Simulation summary

| formula | space group | functional | remark | ΔH<sub>mix</sub> relative to CsK<sub>3</sub>Cl<sub>4</sub> (Cmmm) and CsLi<sub>3</sub>Cl<sub>4</sub> (Cmmm) [meV per atom] |
|---|---|---|---|---|
| ordered Cs<sub>0.25</sub>K<sub>0.25</sub>Li<sub>0.5</sub>Cl | Cmmm | DFT (PBEsol) | doubtful: the cell and its end members may not have kept one structure | 114.6 |